DFT results

DFT (r2SCAN) predicts that CuAg₄F₆ [No. 128] has an energy of formation of -1.30 eV/atom.
DFT (r2SCAN) gives ZnPt₄Sc₅ [No. 123] an energy of formation of -1.14 eV/atom.
r2SCAN+U predicts that K2FeCr2O8·2H2O [P-1] has an energy of formation of -1.66 eV/atom.
r2SCAN+U gives UTl₂I₄Br₂ [No. 12] an energy of formation of -1.09 eV/atom.
r2SCAN+rVV10 predicts that SnRb₃S₃ [No. 12] has an energy of formation of -1.22 eV/atom.
DFT (r2SCAN) gives CrMoC [No. 14] an energy of formation of -0.04 eV/atom.
DFT (r2SCAN) predicts that PrKP₄O₁₂ [No. 15] has an energy of formation of -2.65 eV/atom.
r2SCAN+rVV10 gives ClO₂SbF₆ [No. 13] an energy of formation of -1.66 eV/atom.
DFT (r2SCAN) predicts that SnCoU [No. 189] has an energy of formation of -0.21 eV/atom.
DFT (r2SCAN) gives MnEuOS [No. 186] an energy of formation of -2.19 eV/atom.
r2SCAN+rVV10 gives InCu₂KCl₈ [No. 2] an energy of formation of -1.24 eV/atom.
DFT (r2SCAN) gives Mo₄NbTa₅ [No. 123] an energy of formation of -0.16 eV/atom.
r2SCAN+U gives eveite Mn₂AsO₅H an energy of formation of -1.75 eV/atom.
DFT (r2SCAN) predicts that InAgLaCa [No. 216] has an energy of formation of -0.48 eV/atom.
DFT (r2SCAN) predicts that Ra2La4CuPtO10 [Cmmm] has an energy of formation of -2.86 eV/atom.
DFT (r2SCAN) gives Li₃AtCl₂ [No. 44] an energy of formation of -1.74 eV/atom.
r2SCAN+rVV10 gives NpSrRb₂Te₄ [No. 10] an energy of formation of -1.44 eV/atom.
DFT (r2SCAN) gives ZnAuCu₂Y₄ [No. 166] an energy of formation of -0.44 eV/atom.
DFT (r2SCAN) predicts that Fe2Rh5Sn [Pbam] has an energy of formation of -0.21 eV/atom.
r2SCAN+rVV10 gives FePS3 [P-1] an energy of formation of -0.42 eV/atom.
DFT (r2SCAN) predicts that Ga₂Pt₂ScY [No. 164] has an energy of formation of -1.17 eV/atom.
DFT (r2SCAN) predicts that Cu₂Sr [No. 12] has an energy of formation of -0.01 eV/atom.
DFT (r2SCAN) predicts that Na4Y3US8 [R-3m] has an energy of formation of -2.04 eV/atom.
DFT (r2SCAN) predicts that FeNi₂Se₄ [No. 12] has an energy of formation of -0.34 eV/atom.